Computed values

low-temperature Ni3Sn2
functional: LDA
electronic DOS in a window of about ±0.4 eV centered on the Fermi energy: 0.562 states/eV per atom

CoCuSn2(10-10) slab in P-3m1, thickness t = 10.3 Å
functional: PBEsol
mean nearest-neighbour distance: 2.519 Å
distance between the top and bottom atomic planes of the slab: 8.842 Å
shortest interatomic distance: 2.494 Å

MgCdZn2S4 in P3m1, (11-20) surface, 5.9 Å film
functional: r2SCAN
calculated minimum direct energy gap: 3.048 eV

Al8C4S3O in R3m
functional: r2SCAN
remark: doubtful: it includes the strain energy of another functional's geometry
formation energy from the elements: -0.79 eV atom⁻¹

NiCuAl2(110) slab in P4/mmm, thickness t = 8.2 Å
functional: LDA
remark: doubtful: it includes the strain energy of another functional's geometry
surface energy γ: 1.66 J m⁻²

Sb2SeTe2(010) slab in Cm, thickness t = 8.4 Å
functional: PBE
mean nearest-neighbour distance: 2.732 Å
distance between the top and bottom atomic planes of the slab: 9.068 Å
shortest interatomic distance: 2.581 Å

FeB-type titanium monosilicide(001) slab, thickness t = 5.0 Å
functional: r2SCAN
vacuum work function: 4.36 eV

ZrTa2C3 in Pmmn
functional: LAK
remark: doubtful
electronic DOS in a window of about ±0.4 eV centered on the Fermi energy: 0.257 states/eV per atom

Cu3VSe2S2 in Cmm2
functional: PET-OMat-S (machine-learned potential)
mixing energy relative to Cu3VSe4 and Cu3VS4 in the P-43m structure: -2.883 meV atom⁻¹

TiPtSe3Te, isolated sheet
functional: r2SCAN
remark: doubtful
vacuum work function: 4.49 eV

CuSnO2 in P4mm, sheet, 3 layers
functional: PBE+D3(BJ)
cleavage energy Ecl: 0.40 J m⁻²

RuCuAl4 in I422
functional: PET-OMat-S (machine-learned potential)
remark: doubtful: the cell is unstable against strain in DFT
bulk modulus B0: 76 GPa